Computed values

formula  case  functional  remark  lattice thermal conductivity κ_L at 300 K for a boundary mean free path of 20 nm [W/m-K]  lattice thermal conductivity κ_L at 300 K for a boundary mean free path of 100 nm [W/m-K]  lattice thermal conductivity κ_L at 300 K for a boundary mean free path of 1000 nm [W/m-K]
4H-SiC  Mn-on-Si substitution, 4H structure, k site of the Si sublattice, defect charge +1, 2 unpaired spins, 1E20 defects/cm3, scattering by free electrons and holes omitted, mean over crystal directions  PBEsol (partly with r²SCAN force constants) + T-matrix and Boltzmann transport  the same calculation in r2SCAN missed its lab check on dopants that give free carriers; the defect's scattering is probably a little low; leaves out scattering by the defect's spin or reorientation; from a small supercell, whose images affect the defect strongly  24.8  54.3  109